Hf$_3$Ni$_2$Sn$_3$ in Amm2 was studied in DFT (PBE), where its average volume per atom equals 20.0 Å³ per atom. K$_2$BiAuO$_4$ in P$\bar{1}$ was studied in r2SCAN meta-GGA, where its average volume per atom equals 19.5 Å³ per atom.